1. diamond cubic Si (Fd-3m, cubic), substitutional C impurity neighboring an interstitial N atom, charge 0, spin 1/2, about C1 symmetry, nucleus: Si with 4 Si at 2.35 to 2.37 Å, 5.09 Å from the atom with the most spin: DD-PBE0 on HSE06 geometries Voronoi spin population of the atom 0.018 electrons